Calculated properties

Al3Ag (No. 123), with -1% equibiaxial strain applied parallel to (001); GGA-PBE; unit cell dimension a: 2.860 Å; lattice constant c: 8.049 Å
CdZnHg3SeTe4 (No. 8); r²SCAN; formation enthalpy: -0.36 eV atom⁻¹